Task: estimate the r2SCAN+rVV10 with HSE06 band edges result for the cobalt interstitial (Co_{i}) in MgZnSe2 (#115) (ordered alloy) (remark: a lower state may be missing; such peaks were too low in GaN).
Answer: emission maximum assuming radiative electron capture by a center of charge +2 1.35 eV

Q: What does r2SCAN+rVV10 on rev-vdW-DF2 geometries give for an ordered monolayer of the carboxylic acid C13H23F3O2 (R-COOH → RCOO* + ½ H2, R = 12,12,12-trifluorododecyl) on bare Ni(111) substrate (remark: not checked against measurements; a small difference, which magnifies errors)?
A: The reaction energy per additional molecule as coverage goes from 3.21 to 3.85 nm⁻² (negative if favourable) is -2.4 eV and the reaction energy per additional molecule as coverage goes from 3.85 to 4.81 nm⁻² (negative if favourable) is -2.0 eV.

Task: estimate the GGA-PBEsol result for the band of the O-H stretch of weakly hydrogen-bonded OH bonded to Si (one mode per cell) at the reacting site after the step O-HfCl3* + Me2NNH2 → O-HfCl2(NHNMe2)* + HCl (earlier: HfCl4 binds at O-H and loses Cl as HCl) on α-cristobalite SiO2(101) slab bearing 4.9 single silanols (≡Si-OH) per square nanometer of surface (in-plane cell area of 1.6 nm²) (remark: not checked against measurements; the product may have lower forms; rough, from few k-points).
Answer: integrated IR absorption intensity per cell, summed over both in-plane polarisations 290 km/mol

Q: What does LAK on r2SCAN geometries give for an H atom (neighbours Ga at 1.58 Å (which has 3 O); nearest O at 2.69 and 2.69 Å) at an O vacancy holding one H (charge +1; as H on metal; the missing O was bonded to 2 In and 1 Ga; nearest metals Ga at 1.8 Å, In at 2.5 Å, In at 2.5 Å, Zn at 3.2 Å and In at 3.6 Å) in amorphous In-Ga-Zn oxide (In:Ga:Zn = 5:1:6) (remark: such values missed their lab check, which had only other elements; a learned potential made the glass)?
A: The ²H quadrupolar coupling constant (C_Q) is 0.074 MHz and the asymmetry ηQ of the quadrupole coupling tensor is 0.15.

Q: What does r²SCAN give for a Ga atom (bonded to 4 O; 2.79 Å from the defect) at an O vacancy holding one H (charge +1; as H on metal; the missing O was bonded to 3 Ga; nearest metals Ga at 1.6 Å, Ga at 2.8 Å, Ga at 2.9 Å, In at 3.1 Å and Ga at 3.5 Å) in a-InGaO (In:Ga = 1:2) (remark: not checked against measurements; a learned potential made the glass; without the cell's charged background, about 0.2 eV higher per unit of positive charge; with the core hole its sign may differ)?
A: The initial-state chemical shift of the Ga 1s binding energy from its mean in the defect-free film is -0.07 eV and the initial-state chemical shift of the Ga 1s XPS binding energy from the same atom's defect-free value is -0.08 eV.

Q: What does GGA-PBEsol give for substitutional Ti on Mo sites at the MoSi2(110)/TiN(111) interface (tetragonal MoSi2, N-terminated TiN) (1 solute per 0.71 nm², 4:9 surface unit cell match, twist angle 0.1°, TiN strain 0.9% and 0.6%) (remark: the same calculation in r2SCAN missed its lab check; an idealized interface, with no sites tried inside the TiN; a lower, rearranged form isn't counted; the fracture surfaces are metastable)?
A: The effect of solute on work of separation, per solute atom, Rice-Wang (positive = cohesion-enhancing, negative = embrittling), MoSi2-side fracture surface carrying the solute is 0.67 eV.

Task: estimate the r2SCAN+rVV10 on r2SCAN geometries result for the recoil ejection of N from the surface of initially adsorbate-free Cu(111) slab with N added at an areal density of 18.2 nm⁻² (0.66 nm² slab at 0 K, outermost N launched along the outward normal, 4 bonds to substrate Cu) (remark: the same calculation in r2SCAN missed its lab check on differences between elements' cohesive energies).
Answer: unrelaxed removal energy of neutral N (all atoms fixed) 5.73 eV

Q: What does rev-vdW-DF2//r2SCAN+rVV10 give for pyridine adsorbed on GaAs(110), with one OH on each top Ga and one H on each top As (adsorbed as the whole molecule, 0.74 per square nanometre) (remark: not checked against measurements; the surface is metastable, as it has a lower form)?
A: The electronic adsorption energy ΔE_ads, exothermic negative is -0.66 eV.

Task: estimate the r2SCAN on HSE06 geometries result for the sulfur-sulfur pair (S_{O}–S_{O}) in monoclinic hafnium dioxide (#14) (charge +1, spin 1/2, on the O site with 3 Hf at a mean 2.08 Å and the O site with 3 Hf at a mean 2.08 Å, about C1 symmetry, nucleus: O with 4 Hf at 2.17 to 2.24 Å, 2.78 Å from the atom with the most spin) (remark: this charge is never the stable one; in a test radical the isotropic part was over 25% off the all-electron value).
Answer: isotropic hyperfine parameter a for ¹⁷O -20.4 MHz and ¹⁷O anisotropic hfi parameter (A∥ − a)/2 -5.52 MHz

Task: estimate the G0W0@ωB97X-D3(BJ)//ωB97X-D3(BJ) result for gaseous NbO(OH)(OiPr)2 (name: hydroxodiisopropoxooxoniobium) (remark: not checked against measurements).
Answer: binding energy of occupied level 1, counted from the highest, with levels of like energy grouped 10.3 eV, binding energy of occupied level 2, counted from the highest, with levels of like energy grouped 10.6 eV, binding energy of occupied level 3, counted from the highest, with levels of like energy grouped 11.0 eV, binding energy of occupied level 4, counted from the highest, with levels of like energy grouped 11.6 eV, binding energy of occupied level 5, counted from the highest, with levels of like energy grouped 12.2 eV and binding energy of occupied level 6, counted from the highest, with levels of like energy grouped 12.5 eV

Q: What does RPBE//rev-vdW-DF2 give for NH2* + O* → NH* + OH* on Mo/Si-terminated tetragonal MoSi2(110) (remark: not checked against measurements)?
A: The energy of reaction with all species adsorbed separately is 0.16 eV.

Task: estimate the r²SCAN result for arsenic replacing aluminum (As_{Al}) in wurtzite aluminum nitride (#186) (total magnetic moment 1 μB for q = +1 and 0 μB for q = 0) (remark: one charge is never the lowest (negative U); one vibration describes it poorly; such barriers missed their lab check, and real ones can be far lower).
Answer: classical barrier to electron trapping by the defect in charge state +1, from configuration-coordinate curves 1.30 eV, Marcus barrier for electron capture in charge state +1 0.24 eV, height of the crossing point above the initial-state minimum in the configuration coordinate diagram, hole capture at q = 0 0.50 eV and Marcus hole-capture barrier, q = 0 0.23 eV